(001) In₂IrO₆ surface (P4₂/mnm), 14.7 Å film
functional: r2SCAN+D3(BJ)
net magnetization: 0.26 Bohr magnetons per atom

(110) Co₂GeNi₂Si₃ surface (Fmm2), 6.6 Å film
functional: r²SCAN
net magnetization: 0.17 Bohr magnetons per atom